DFT results

Compound, Symmetry, System, Functional, Remark, Result
CaSi2, R-3m, "jump of one host Si atom into a neighboring Si vacancy, 2.38 Å jump with fractional vector -0.33, 0.33, 0.03, from the 6c Si site whose nearest neighbor is Si at 2.38 Å to an equivalent one", RPBE + a wind-force scattering model, "the same calculation in r2SCAN missed its lab check; may be far off, as the crystal has few carriers", "K (= Z*_w·ρ, j ∥ jump direction, negative along the electron flow) -721 uOhm cm"
Mo, Im-3m, "jump of one solute Ir atom into a neighboring Mo vacancy, 2.73 Å jump with fractional vector 0.5, 0.5, 0.5", LAK + a wind-force scattering model, the same calculation in r2SCAN missed its lab check; its sign is often wrong in transition metals, "K (= Z*_w·ρ, j ∥ jump direction, negative along the electron flow) -237 uOhm cm"
CuAl, C2/m, "jump of one host Al atom into a neighboring Al vacancy, 2.87 Å jump with fractional vector 0.16, -0.5, -0.04, from the 2d Al site to the 4i Al site whose nearest neighbor is Cu at 2.43 Å, cell with β = 125°", RPBE + a wind-force scattering model, the same calculation in r2SCAN missed its lab check, "K (= Z*_w·ρ, j ∥ jump direction, negative along the electron flow) -83 uOhm cm"
Ta, Im-3m, "jump of one solute Si atom into a neighboring Ta vacancy, 2.86 Å jump with fractional vector 0.5, 0.5, 0.5", LAK + a wind-force scattering model, the same calculation in r2SCAN missed its lab check; its sign is often wrong in transition metals, "K (= Z*_w·ρ, j ∥ jump direction, negative along the electron flow) 94 uOhm cm"
Au, Fm3̄m, "exchange of a solute Sb atom with a neighboring Au vacancy, d = 2.92 Å, Δ(x, y, z) = (0, 0.5, 0.5) in fractional coordinates", LAK + a wind-force scattering model, the same calculation in r2SCAN missed its lab check, "K (= Z*_w·ρ, j ∥ jump direction, negative along the electron flow) -602 uOhm cm"
Cu2Al3, P-3m1, "jump of one host Cu atom into a neighboring Cu vacancy, 4.14 Å jump with fractional vector 0.33, 0.67, -0.68", r2SCAN + a wind-force scattering model, this method missed its lab check; the jump passes through an intermediate minimum, "K (= Z*_w·ρ, j ∥ jump direction, negative along the electron flow) -82 uOhm cm; wind effective valence multiplied by resistivity, K, for current flow parallel to c (negative sign for a wind force along the electron flow) -91 uOhm cm; electron-wind coefficient K, wind effective charge times resistivity, for current perpendicular to c (negative for a force along the electron flow) -64 uOhm cm"
VSi2, P6222, "jump of one host V atom into a neighboring V vacancy, 3.09 Å jump with fractional vector 0.5, 0, -0.33", RPBE + a wind-force scattering model, "the same calculation in r2SCAN missed its lab check; rough, as the atom's moment jumps along the path; not relaxed in its magnetic state; its sign is often wrong in transition metals", "K (= Z*_w·ρ, j ∥ jump direction, negative along the electron flow) -130 uOhm cm"
ZrSi, Cmcm, "jump of one host Zr atom into a neighboring Zr vacancy, 3.38 Å jump with fractional vector -0.5, -0.21, -0.5", LAK + a wind-force scattering model, the same calculation in r2SCAN missed its lab check; its sign is often wrong in transition metals, "K (= Z*_w·ρ, j ∥ jump direction, negative along the electron flow) 159 uOhm cm"
CuAl₂, I4/mcm, "vacancy-mediated Cu self-diffusion jump, d = 4.24 Å, Δ(x, y, z) = (-0.5, -0.5, 0) in fractional coordinates", LAK + a wind-force scattering model, the same calculation in r2SCAN missed its lab check; the jump passes through an intermediate minimum, "K (= Z*_w·ρ, j ∥ jump direction, negative along the electron flow) -108 uOhm cm"
HfSi₂, Cmcm, "vacancy-mediated Si self-diffusion jump, 3.4 Å hop, Δr = (0, -0.2, -0.5) in fractional coordinates, Si 4c site (NN Si, 2.58 Å) → Si 4c site (NN Si, 2.39 Å)", LAK + a wind-force scattering model, the same calculation in r2SCAN missed its lab check; its sign is often wrong in transition metals, "K (= Z*_w·ρ, j ∥ jump direction, negative along the electron flow) -58 uOhm cm"
Ni2Al3, P-3m1, "jump of one host Ni atom into a neighboring Ni vacancy, 4.01 Å jump with fractional vector 1, 1, 0", PBEsol + a wind-force scattering model, the same calculation in r2SCAN missed its lab check; its sign is often wrong in transition metals; the jump passes through an intermediate minimum, "K (= Z*_w·ρ, j ∥ jump direction, negative along the electron flow) -327 uOhm cm"
W, Im-3m, "jump of one solute In atom into a neighboring W vacancy, 2.74 Å jump with fractional vector 0.5, 0.5, 0.5", r2SCAN + a wind-force scattering model, this method missed its lab check; the calculated sign isn't robust; its sign is often wrong in transition metals, "K (= Z*_w·ρ, j ∥ jump direction, negative along the electron flow) 16 uOhm cm"
Al₂Ca, Fd3̄m, "vacancy-mediated Ca self-diffusion jump, d = 3.46 Å, Δ(x, y, z) = (0.25, 0.25, 0.25) in fractional coordinates", LAK + a wind-force scattering model, the same calculation in r2SCAN missed its lab check, "K (= Z*_w·ρ, j ∥ jump direction, negative along the electron flow) -38 uOhm cm"
Cu, Fm3̄m, "exchange of a solute Ge atom with a neighboring Cu vacancy, d = 2.53 Å, Δ(x, y, z) = (0, 0.5, 0.5) in fractional coordinates", RPBE + a wind-force scattering model, the same calculation in r2SCAN missed its lab check, "K (= Z*_w·ρ, j ∥ jump direction, negative along the electron flow) -341 uOhm cm"
Nb, Im3̄m, "exchange of a solute Ta atom with a neighboring Nb vacancy, d = 2.86 Å, Δ(x, y, z) = (0.5, 0.5, 0.5) in fractional coordinates", PBEsol + a wind-force scattering model, the same calculation in r2SCAN missed its lab check; its sign is often wrong in transition metals, "K (= Z*_w·ρ, j ∥ jump direction, negative along the electron flow) 94 uOhm cm"
Al, Fm3̄m, "exchange of a solute Cr atom with a neighboring Al vacancy, d = 2.83 Å, Δ(x, y, z) = (0, 0.5, 0.5) in fractional coordinates", RPBE + a wind-force scattering model, the same calculation in r2SCAN missed its lab check; the functionals differ widely, "K (= Z*_w·ρ, j ∥ jump direction, negative along the electron flow) -372 uOhm cm"
Ir, Fm3̄m, "exchange of a solute Cr atom with a neighboring Ir vacancy, d = 2.72 Å, Δ(x, y, z) = (0, 0.5, 0.5) in fractional coordinates", RPBE + a wind-force scattering model, the same calculation in r2SCAN missed its lab check; the calculated sign isn't robust; its sign is often wrong in transition metals, "K (= Z*_w·ρ, j ∥ jump direction, negative along the electron flow) 25 uOhm cm"
Ru, P6₃/mmc, "exchange of a solute W atom with a neighboring Ru vacancy, d = 2.64 Å, Δ(x, y, z) = (0.33, 0.67, 0.5) in fractional coordinates", LAK + a wind-force scattering model, the same calculation in r2SCAN missed its lab check; its sign is often wrong in transition metals, "K (= Z*_w·ρ, j ∥ jump direction, negative along the electron flow) 165 uOhm cm"
LuSi, Cmcm, "vacancy-mediated Lu self-diffusion jump, d = 3.43 Å, Δ(x, y, z) = (0, -0.28, -0.5) in fractional coordinates", LAK + a wind-force scattering model, the same calculation in r2SCAN missed its lab check; its sign is often wrong in transition metals, "K (= Z*_w·ρ, j ∥ jump direction, negative along the electron flow) -112 uOhm cm"
Hf2Si, I4/mcm, "jump of one host Hf atom into a neighboring Hf vacancy, 3.3 Å jump with fractional vector -0.31, 0, -0.5", LAK + a wind-force scattering model, the same calculation in r2SCAN missed its lab check; its sign is often wrong in transition metals, "K (= Z*_w·ρ, j ∥ jump direction, negative along the electron flow) -96 uOhm cm"
Al₈Mo₃, C2/m, "vacancy-mediated Al self-diffusion jump, 2.65 Å hop between equivalent Al 4i sites (nearest neighbor Al at 2.65 Å), jump vector (-0.04, -0.5, 0.18) in fractional coordinates, β = 101°", LAK + a wind-force scattering model, "the same calculation in r2SCAN missed its lab check; the scattering model may not suit this case; may be far off, as the crystal has few carriers; the calculated sign isn't robust; its sign is often wrong in transition metals", "K (= Z*_w·ρ, j ∥ jump direction, negative along the electron flow) -722 uOhm cm"
Al₂Lu, Fd3̄m, "vacancy-mediated Al self-diffusion jump, d = 2.72 Å, Δ(x, y, z) = (0.25, 0, 0.25) in fractional coordinates", r2SCAN + a wind-force scattering model, this method missed its lab check; its sign is often wrong in transition metals, "K (= Z*_w·ρ, j ∥ jump direction, negative along the electron flow) -194 uOhm cm"
Ag, Fm3̄m, "exchange of a solute Hf atom with a neighboring Ag vacancy, d = 2.9 Å, Δ(x, y, z) = (0, 0.5, 0.5) in fractional coordinates", r2SCAN + a wind-force scattering model, this method missed its lab check, "K (= Z*_w·ρ, j ∥ jump direction, negative along the electron flow) -490 uOhm cm"
Rh, Fm-3m, "jump of one solute Mo atom into a neighboring Rh vacancy, 2.69 Å jump with fractional vector 0, 0.5, 0.5", RPBE + a wind-force scattering model, the same calculation in r2SCAN missed its lab check; its sign is often wrong in transition metals, "K (= Z*_w·ρ, j ∥ jump direction, negative along the electron flow) 143 uOhm cm"
RhSi, Pnma, "vacancy-mediated Si self-diffusion jump, d = 3.09 Å, Δ(x, y, z) = (0, -1, 0) in fractional coordinates", r2SCAN + a wind-force scattering model, "this method missed its lab check; may be far off, as the crystal has few carriers; its sign is often wrong in transition metals; the jump passes through an intermediate minimum", "K (= Z*_w·ρ, j ∥ jump direction, negative along the electron flow) 61 uOhm cm"
IrSi, Pnma, "vacancy-mediated Ir self-diffusion jump, d = 2.83 Å, Δ(x, y, z) = (-0.5, 0, 0.09) in fractional coordinates", LAK + a wind-force scattering model, "the same calculation in r2SCAN missed its lab check; the crystal distorts easily, so it may depend on the cell; may depend on the cell's size; another atom leaves its site on the way; its sign is often wrong in transition metals", "K (= Z*_w·ρ, j ∥ jump direction, negative along the electron flow) -319 uOhm cm"
Ru₂Al₃, I4/mmm, "vacancy-mediated Ru self-diffusion jump, d = 3.02 Å, Δ(x, y, z) = (0, 0, -0.21) in fractional coordinates", RPBE + a wind-force scattering model, the same calculation in r2SCAN missed its lab check; its sign is often wrong in transition metals, "K (= Z*_w·ρ, j ∥ jump direction, negative along the electron flow) -370 uOhm cm"
ZrSi₂, Cmcm, "vacancy-mediated Zr self-diffusion jump, d = 3.69 Å, Δ(x, y, z) = (-1, 0, 0) in fractional coordinates", PBEsol + a wind-force scattering model, the same calculation in r2SCAN missed its lab check; its sign is often wrong in transition metals, "K (= Z*_w·ρ, j ∥ jump direction, negative along the electron flow) -239 uOhm cm"
Ru₂Si, Pnma, "vacancy-mediated Ru self-diffusion jump, diffusion step of 2.73 Å between Ru sites, from 4c (closest atom Si, 2.45 Å away) to 4c (closest atom Si, 2.44 Å away), displacement 0.15, 0, -0.35 in lattice coordinates", LAK + a wind-force scattering model, the same calculation in r2SCAN missed its lab check; the calculated sign isn't robust; its sign is often wrong in transition metals, "K (= Z*_w·ρ, j ∥ jump direction, negative along the electron flow) -65 uOhm cm"
Rh₂Si, Pnma, "vacancy-mediated Si self-diffusion jump, d = 3.5 Å, Δ(x, y, z) = (0.45, -0.5, 0.21) in fractional coordinates", r2SCAN + a wind-force scattering model, this method missed its lab check; its sign is often wrong in transition metals, "K (= Z*_w·ρ, j ∥ jump direction, negative along the electron flow) 100 uOhm cm; K (= Z_wind·ρ, j ∥ a, negative along the electron flow) 107 uOhm cm; K (= Z*_w·ρ, I ∥ b, negative along the electron flow) 149 uOhm cm; wind effective valence multiplied by resistivity, K, for current flow parallel to c (negative sign for a wind force along the electron flow) 9 uOhm cm"
LiAl, Fd-3m, "jump of one host Li atom into a neighboring Li vacancy, 2.75 Å jump with fractional vector -0.25, 0.25, 0.25", PBEsol + a wind-force scattering model, "the same calculation in r2SCAN missed its lab check; may be far off, as the crystal has few carriers; the calculated sign isn't robust", "K (= Z*_w·ρ, j ∥ jump direction, negative along the electron flow) -47 uOhm cm"
Zr2Si, I4/mcm, "jump of one host Zr atom into a neighboring Zr vacancy, 3.17 Å jump with fractional vector 0.18, 0.18, -0.5", RPBE + a wind-force scattering model, the same calculation in r2SCAN missed its lab check; not relaxed in its magnetic state; its sign is often wrong in transition metals, "K (= Z*_w·ρ, j ∥ jump direction, negative along the electron flow) 482 uOhm cm"